First-principles data

ordered Sn₀.₂₅Si₀.₇₅ [P-6m2], +0.5% uniaxial strain along [0001]
functional: r2SCAN
lowest optical phonon at the zone centre (negative if imaginary): 53.07 cm⁻¹
mean lattice thermal conductivity at 300 K: 44.60 W/(m K)
lattice thermal conductivity across the c axis at 300 K: 54.24 W/(m K)
lattice thermal conductivity along the c axis at 300 K: 25.32 W/(m K)
mean lattice thermal conductivity at 300 K with a single isotope of each element: 49.86 W/(m K)